Y4NiSeS2 [P2/m]
functional: r²SCAN
interband imaginary permittivity ε″ at 3 eV: 8.2
interband imaginary permittivity ε″ at 5 eV: 6.3

Sr2Pd6BP [R-3m]
functional: r²SCAN
interband imaginary permittivity ε″ at 3 eV: 9.9
interband imaginary permittivity ε″ at 5 eV: 4.7

Ti8Ni3Pd [P4/mmm]
functional: r²SCAN
interband imaginary permittivity ε″ at 3 eV: 14
interband imaginary permittivity ε″ at 5 eV: 9.3

AgGa2MgSc4 [R-3m]
functional: r²SCAN
interband imaginary permittivity ε″ at 0.5 eV: 30
interband imaginary permittivity ε″ at 0.75 eV: 33
interband imaginary permittivity ε″ at 1 eV: 24
interband imaginary permittivity ε″ at 1.25 eV: 27
interband imaginary permittivity ε″ at 1.5 eV: 28
interband imaginary permittivity ε″ at 2 eV: 19

Al3Rh4Zn [Pmmm]
functional: r²SCAN
interband imaginary permittivity ε″ at 3 eV: 13
interband imaginary permittivity ε″ at 5 eV: 4.5

ordered Mg0.875Zn0.125 [I4/mmm]
functional: r²SCAN
interband imaginary permittivity ε″ at 3 eV: 2.4
interband imaginary permittivity ε″ at 5 eV: 0.51

CoMoZn [I4mm]
functional: r²SCAN
interband imaginary permittivity ε″ at 0.5 eV: 34
interband imaginary permittivity ε″ at 0.75 eV: 39
interband imaginary permittivity ε″ at 1 eV: 27
interband imaginary permittivity ε″ at 1.25 eV: 27
interband imaginary permittivity ε″ at 1.5 eV: 27
interband imaginary permittivity ε″ at 2 eV: 31

AgBa4Cu3 [Pmm2]
functional: r²SCAN
interband imaginary permittivity ε″ at 0.5 eV: 32
interband imaginary permittivity ε″ at 0.75 eV: 37
interband imaginary permittivity ε″ at 1 eV: 28
interband imaginary permittivity ε″ at 1.25 eV: 19
interband imaginary permittivity ε″ at 1.5 eV: 18
interband imaginary permittivity ε″ at 2 eV: 9.1

In7Sr2 [P-3m1]
functional: r²SCAN
interband imaginary permittivity ε″ at 3 eV: 13
interband imaginary permittivity ε″ at 5 eV: 3.0

Ca3Ni4Si4 [I-43m]
functional: r²SCAN
interband imaginary permittivity ε″ at 0.5 eV: 45
interband imaginary permittivity ε″ at 0.75 eV: 19
interband imaginary permittivity ε″ at 1 eV: 14
interband imaginary permittivity ε″ at 1.25 eV: 15
interband imaginary permittivity ε″ at 1.5 eV: 20
interband imaginary permittivity ε″ at 2 eV: 20

Zr2NbMoC4 [R3m]
functional: r²SCAN
interband imaginary permittivity ε″ at 0.5 eV: 44
interband imaginary permittivity ε″ at 0.75 eV: 51
interband imaginary permittivity ε″ at 1 eV: 32
interband imaginary permittivity ε″ at 1.25 eV: 31
interband imaginary permittivity ε″ at 1.5 eV: 31
interband imaginary permittivity ε″ at 2 eV: 13

Ir5NbW4 [P4/mmm]
functional: r²SCAN
interband imaginary permittivity ε″ at 3 eV: 24
interband imaginary permittivity ε″ at 5 eV: 15

AgMg5Zn4 [P4/mmm]
functional: r²SCAN
interband imaginary permittivity ε″ at 0.5 eV: 102
interband imaginary permittivity ε″ at 0.75 eV: 87
interband imaginary permittivity ε″ at 1 eV: 75
interband imaginary permittivity ε″ at 1.25 eV: 38
interband imaginary permittivity ε″ at 1.5 eV: 26
interband imaginary permittivity ε″ at 2 eV: 9.5

Ag2Ca8Sn [C2/m]
functional: r²SCAN
interband imaginary permittivity ε″ at 3 eV: 4.9
interband imaginary permittivity ε″ at 5 eV: 2.9

Ce2N3Os [Immm]
functional: r²SCAN
interband imaginary permittivity ε″ at 0.5 eV: 37
interband imaginary permittivity ε″ at 0.75 eV: 18
interband imaginary permittivity ε″ at 1 eV: 19
interband imaginary permittivity ε″ at 1.25 eV: 27
interband imaginary permittivity ε″ at 1.5 eV: 31
interband imaginary permittivity ε″ at 2 eV: 12

ZrAg2Zn [F-43m]
functional: r²SCAN
interband imaginary permittivity ε″ at 3 eV: 6.1
interband imaginary permittivity ε″ at 5 eV: 14

Pt2Si2Y [P4/nmm]
functional: r²SCAN
interband imaginary permittivity ε″ at 0.5 eV: 42
interband imaginary permittivity ε″ at 0.75 eV: 22
interband imaginary permittivity ε″ at 1 eV: 19
interband imaginary permittivity ε″ at 1.25 eV: 21
interband imaginary permittivity ε″ at 1.5 eV: 17
interband imaginary permittivity ε″ at 2 eV: 9.7

Bi3La2O2Sr4 [I4/mmm]
functional: r2SCAN+rVV10
interband imaginary permittivity ε″ at 0.5 eV: 4.4
interband imaginary permittivity ε″ at 0.75 eV: 1.0
interband imaginary permittivity ε″ at 1 eV: 0.79
interband imaginary permittivity ε″ at 1.25 eV: 1.6
interband imaginary permittivity ε″ at 1.5 eV: 1.2
interband imaginary permittivity ε″ at 2 eV: 4.0

Hg [Cmmm]
functional: r²SCAN
interband imaginary permittivity ε″ at 3 eV: 15
interband imaginary permittivity ε″ at 5 eV: 1.9

Bi5O12Sb2 [C2/m]
functional: r²SCAN
interband imaginary permittivity ε″ at 0.5 eV: 0.30
interband imaginary permittivity ε″ at 0.75 eV: 2.2
interband imaginary permittivity ε″ at 1 eV: 3.3
interband imaginary permittivity ε″ at 1.25 eV: 4.2
interband imaginary permittivity ε″ at 1.5 eV: 1.8
interband imaginary permittivity ε″ at 2 eV: 1.6

Al2Ni3 [P4/mmm]
functional: r²SCAN
interband imaginary permittivity ε″ at 3 eV: 8.9
interband imaginary permittivity ε″ at 5 eV: 11

InRh6U [P4/mmm]
functional: r²SCAN
interband imaginary permittivity ε″ at 0.5 eV: 67
interband imaginary permittivity ε″ at 0.75 eV: 67
interband imaginary permittivity ε″ at 1 eV: 60
interband imaginary permittivity ε″ at 1.25 eV: 53
interband imaginary permittivity ε″ at 1.5 eV: 44
interband imaginary permittivity ε″ at 2 eV: 31

AgMg6Sn [P4/mmm]
functional: r²SCAN
interband imaginary permittivity ε″ at 0.5 eV: 114
interband imaginary permittivity ε″ at 0.75 eV: 56
interband imaginary permittivity ε″ at 1 eV: 44
interband imaginary permittivity ε″ at 1.25 eV: 36
interband imaginary permittivity ε″ at 1.5 eV: 31
interband imaginary permittivity ε″ at 2 eV: 18

Ba3ScZn4 [P4/mmm]
functional: r²SCAN
interband imaginary permittivity ε″ at 3 eV: 7.1
interband imaginary permittivity ε″ at 5 eV: 4.4